Simulation summary

According to harmonic transition-state theory on RPBE//rev-vdW-DF2, the reaction SiH3Cl(a) → SiH3(a) + Cl(a) on RhSi(011) in the MnP structure with Si termination (axes b < a < c) (remark: the saddle is mainly another motion than the bond's breaking) has a log10(k1/s⁻¹), forward step, T = 200 °C of 11.8, a log10(k1/s⁻¹), forward step, T = 300 °C of 11.9, a log10(k1/s⁻¹), forward step, T = 400 °C of 11.9, a log10 of the reverse rate constant in s⁻¹ at 300 °C, per site at unit coverages of 2.8 and a reactive sticking coefficient at 300 °C (log10) of -5.0. At the harmonic transition-state theory on r2SCAN+rVV10//rev-vdW-DF2 level, the reaction Ni(dmap)* → Ni(CH3N(CH3)CH2C(CH3)O)* + H* on Al/Ni-terminated NiAl(110) (dmap: 1-dimethylamino-2-propoxide) (remark: the same calculation in rev-vdW-DF2 missed its lab check on barriers; the barrier may be too low, as DFT didn't follow the whole path) shows a log10(k1/s⁻¹), forward step, T = 200 °C of 3.1, a log10(k1/s⁻¹), forward step, T = 300 °C of 4.8, a log10(k1/s⁻¹), forward step, T = 400 °C of 6.1 and a log10 of the reverse rate constant in s⁻¹ at 300 °C, per site at unit coverages of 9.1.